First-principles data

Within LDA, CrFeSi2 in Fm-3m is found to have a calculated bandgap energy of 0.00 eV.
CuC2N3 in Cmcm was studied in HSE06+D3, where its calculated bandgap energy equals 3.92 eV.
Sc2Ir4SnGe in P4/nmm (2 + 2 superlattice) was studied in PBEsol, where its calculated bandgap energy equals 0.00 eV.
the rubidium zirconium iodide Rb₂ZrI₆ in #225 was studied in r2SCAN, where its calculated bandgap energy equals 2.03 eV.
Within HSE06+D3, InHS in #2 is found to have a calculated bandgap energy of 2.52 eV.
Within r2SCAN+rVV10, nickelous oxide (NiO) in #131 is found to have a calculated bandgap energy of 0.00 eV. In the lab, NiO (phase not stated) shows a band gap of 4.0 eV (charge-transfer gap).
Within HSEsol, SrBaSe₄Te₂ in #4 ((2+2) SL) is found to have a calculated bandgap energy of 1.76 eV.
HfPd2Cu in P4/mmm was studied in r2SCAN+rVV10, where its calculated bandgap energy equals 0.00 eV.